Computed values

r2SCAN meta-GGA predicts that Rb₂KMnH₆ (rubidium potassium manganese hydride) (#225) has a net magnetic moment μ of 0.20 μB per atom.

r2SCAN meta-GGA predicts that MgPaF₆ (magnesium protactinium fluoride) (#87) has a net magnetic moment μ of 0.12 μB per atom.